Task: estimate the GGA-PBEsol result for the (100) surface of BeAg2SnS4 in I-42m (10.5 Å film).
Answer: EA 4.48 eV